Computed values

We ran r2SCAN+rVV10 on Zr(NMe2)4 adsorbed on dried amorphous SiO2, with strained, exposed Si and 1.4 free OH per nm² (coverage 0.69 per nm², intact) (remark: one small patch, and a learned potential made the glass; the surface is metastable, as it has a lower form) and found that its length of the shortest adsorbate-to-surface Zr-O bond is 2.07 Å, its length of the shortest adsorbate-to-surface N-Si bond is 1.84 Å, its largest Zr-N bond length change upon adsorption is 0.355 Å, its largest C-N bond length change upon adsorption is 0.039 Å and its largest C-H bond length change upon adsorption is -0.015 Å.